- MgGeNb2O8 [Cm], neutral O vacancy (site 4 of 8), 36-atom cell, from the pure elements: GGA-PBEsol formation energy E_f 5.67 eV
- Mg5Ta3N8 [R-3m], neutral Mg vacancy (site 2 of 3), 32-atom cell, from the pure elements: AM05 (remark: doubtful: it includes the strain energy of another functional's geometry) formation energy E_f 3.31 eV
- AuPd2 [I4/mmm], neutral boron interstitial, in the palladium-rich limit, using a cell of 27 atoms: PET-OMAD-S (machine-learned potential) formation energy E_f -1.03 eV
- PtSn2TiSe8 [P1], neutral selenium vacancy defect (site 3 of 8), 24 atoms per supercell, pure elements as reference: rVV10 formation energy E_f 0.96 eV
- TlRuTeO6 [P312], neutral interstitial ruthenium, 27 atoms per supercell, pure elements as reference: GGA-PBEsol formation energy E_f 1.29 eV
- HfMnF6 [Fm-3m], neutral manganese-on-hafnium antisite, 32 atoms per supercell, pure elements as reference: GGA-PBEsol formation energy E_f 7.12 eV
- RhFeBaP2 [I-4m2], neutral barium vacancy defect, 25 atoms per supercell, pure elements as reference: HSE (remark: doubtful: it includes the strain energy of another functional's geometry) formation energy E_f 2.58 eV
- NiGeP3 [Cc], neutral boron interstitial, 30 atoms per supercell, pure elements as reference: HSE (remark: doubtful: it includes the strain energy of another functional's geometry) formation energy E_f 2.22 eV
- Al2ZnNi2 [P4/mbm], neutral aluminum-on-nickel antisite, 30 atoms per supercell, pure elements as reference: GGA-PBEsol formation energy E_f 1.87 eV
- SrSc2O4 [Cmcm], neutral Sc vacancy, 42-atom cell, from the pure elements: BLYP (remark: doubtful: it includes the strain energy of another functional's geometry) formation energy E_f 12.38 eV
- Sn3La5Br [P63/mcm], neutral tin vacancy defect, 36 atoms per supercell, pure elements as reference: r²SCAN formation energy E_f 3.26 eV
- Zr3Hf4C7 [R-3m], neutral zirconium vacancy defect (site 1 of 2), 42 atoms per supercell, pure elements as reference: GGA-PBEsol formation energy E_f 9.72 eV
- Sc4Sb3Se [Cmmm], neutral interstitial scandium, 32 atoms per supercell, pure elements as reference: GGA-PBEsol formation energy E_f 2.63 eV
- GaInPAs [P2], neutral phosphorus vacancy defect (site 1 of 2), 24 atoms per supercell, pure elements as reference: r²SCAN formation energy E_f 2.74 eV
- W4Mo3 [C2/m], neutral W vacancy (next to 4 Mo and 4 W), 28-atom cell, Mo-rich: GGA-PBEsol formation energy E_f 3.32 eV
- CoIrLaO6 [P312], neutral hydrogen interstitial, 27 atoms per supercell, pure elements as reference: r2SCAN+rVV10 (remark: doubtful: it includes the strain energy of another functional's geometry) formation energy E_f -0.87 eV
- MoNa3O3F3 [R3], neutral helium interstitial, 30 atoms per supercell, pure elements as reference: HSE formation energy E_f 0.42 eV
- HgZn5Te6 [P-4m2], neutral Te vacancy (site 2 of 3), 24-atom cell, from the pure elements: r2SCAN+D3(BJ)-ATM formation energy E_f 3.13 eV
- GaAuAg2F6 [C2/m], neutral fluorine vacancy defect (2-fold site), 30 atoms per supercell, pure elements as reference: r²SCAN formation energy E_f 4.06 eV
- Ga2In2ScN5 [R3m], neutral oxygen interstitial, 30 atoms per supercell, pure elements as reference: SevenNet-0 (machine-learned potential) formation energy E_f 0.35 eV
- W5Mo3 [P4/mmm], neutral W vacancy (site 1 of 3), 32-atom cell, Mo-rich: optB88-vdW (remark: doubtful: it includes the strain energy of another functional's geometry) formation energy E_f 2.78 eV
- NiCdCs2F6 [Fm-3m], neutral interstitial fluorine, 30 atoms per supercell, pure elements as reference: r²SCAN (remark: not the ground state) formation energy E_f 0.90 eV
- Rh2Ru [P-3m1], neutral ruthenium vacancy defect, in the ruthenium-rich limit, using a cell of 27 atoms: PET-MAD-S 1.6 (machine-learned potential) formation energy E_f 2.05 eV
- B4P3Sb [Amm2], neutral fluorine interstitial, 64 atoms per supercell, pure elements as reference: SevenNet-l3i5+D3(BJ) (machine-learned potential) formation energy E_f 0.36 eV